Computed values

[GGA-PBEsol] PbIn2HgCl4 in C2/m: directionally averaged hole effective mass (harmonic mean) = 0.491 m_e
[MS1] scheelite-type CrSrO4: directionally averaged hole effective mass (harmonic mean) = 3.141 m_e